Simulation summary

CsLuMo2O8 (cesium lutetium molybdenum oxide) (space group P-3m1) was studied in r2SCAN, where its in-plane (ab) electron effective mass equals 1.2 mₑ and its electron effective mass along c equals 4.3 mₑ.